DFT results

Compound	Case	Method	Remark	Transition level above valence band of Si0.75Ge0.25 (+1/0) [eV]
N on Si's site near the interface of pseudomorphic Si0.75Ge0.25 on Si(001)	0.3 Å into the Si from interface 1	TASK	one site in one model; one charge is only metastable; the same calculation in HSE06 missed its lab check	-0.14
H_i near the SiO2/Si0.75Ge0.25(001) interface, Si0.75Ge0.25 strained to Si	distance to interface 1 = 0.6 Å, in a-SiO2, CN(Si) = 1 at q = +1, CN(Si) = 1 at q = -1	TASK	one site in one model; includes a wider rearrangement of the stack; its rebonding leaves an atom further out short of a bond; the same calculation in HSE06 missed its lab check	0.27